First-principles data

We ran DFT-LDA on wurtzite AlN with 8.33% Zn and 8.33% Zr on the cation sublattice ((0001) film at -1% biaxial strain, one quasi-random Al40Zn4Zr4N48 cell) (remark: not checked against measurements) and found that its c-axis longitudinal speed of sound under open-circuit conditions is 9.67 km/s. We ran DFT (PBEsol) on wurtzite AlN with 8.33% Ca and 8.33% Ti on the cation sublattice ((0001) film at +3% biaxial strain, one quasi-random Al40Ca4Ti4N48 cell) (remark: not checked against measurements) and found that its c-axis longitudinal speed of sound under open-circuit conditions is 8.90 km/s. When wurtzite AlN with 6.25% Mg and 2.08% W on the cation sublattice (stress-free, one quasi-random Al44Mg3WN48 cell) is calculated with r²SCAN+rVV10, the c-axis longitudinal speed of sound under open-circuit conditions is 10.31 km/s. When Ti-doped wurtzite Al0.67Sc0.33N with Ti on 6.25% of cation sites and charge-compensating vacancies on 2.08% of cation sites (stress-free, one quasi-random Al28Sc16Ti3N48 cell) is calculated with DFT (PBEsol), the c-axis longitudinal speed of sound under open-circuit conditions is 7.84 km/s. We ran hybrid DFT (HSE06) on wurtzite GaN with Zn on 8.33% of the cation sites and Ge on 8.33% of the cation sites (stress-free, one quasi-random Ga40Zn4Ge4N48 cell) (remark: not checked against measurements) and found that its c-axis longitudinal speed of sound under open-circuit conditions is 8.00 km/s. When wurtzite GaN with Ca on 25% of the cation sites and Ti on 25% of the cation sites (stress-free, one quasi-random Ga24Ca12Ti12N48 cell) is calculated with r²SCAN+rVV10 (remark: not checked against measurements), the c-axis longitudinal speed of sound under open-circuit conditions is 6.81 km/s. When Sc-doped wurtzite AlN with Sc on 27.1% of cation sites ((0001) film at +1% biaxial strain, one quasi-random Al35Sc13N48 cell) is calculated with DFT-LDA (remark: not checked against measurements), the c-axis longitudinal speed of sound under open-circuit conditions is 8.78 km/s. We ran DFT-LDA on wurtzite Al0.75Sc0.25N with Y on 4.17% of the cation sites (stress-free, one quasi-random Al34Sc12Y2N48 cell) and found that its c-axis longitudinal speed of sound under open-circuit conditions is 8.81 km/s. We ran DFT (PBEsol) on wurtzite GaN with Zn on 12.5% of the cation sites and W on 4.17% of the cation sites (stress-free, one quasi-random Ga40Zn6W2N48 cell) (remark: not checked against measurements) and found that its c-axis longitudinal speed of sound under open-circuit conditions is 7.27 km/s. When wurtzite GaN with Y on 25% of the cation sites (stress-free, one quasi-random Ga36Y12N48 cell) is calculated with DFT-LDA (remark: not checked against measurements), the c-axis longitudinal speed of sound under open-circuit conditions is 6.77 km/s. When wurtzite AlN with 8.33% Mg and 8.33% Sn on the cation sublattice (stress-free, one quasi-random Al40Mg4Sn4N48 cell) is calculated with r²SCAN+rVV10, the c-axis longitudinal speed of sound under open-circuit conditions is 9.98 km/s. When wurtzite AlN with Be on 12.5% of the cation sites and Hf on 12.5% of the cation sites (stress-free, one quasi-random Al36Be6Hf6N48 cell) is calculated with hybrid DFT (HSE06), the c-axis longitudinal speed of sound under open-circuit conditions is 8.27 km/s.